First-principles data

Compound & Symmetry & System & Functional & Energy of substitution [eV] \\
\hline
rhombohedral AgIn3Sn2S8 & R3m & Te(S) (next to 1 Ag, 2 In and 1 Sn), 1 in 16 & r2SCAN+rVV10 & 0.88 \\